Formula, Symmetry, Case, Functional, Work function [eV]
CoMn2V3, P4/mmm, "(110) slab, 8.1 Å thick film", DFT-PBEsol, 4.78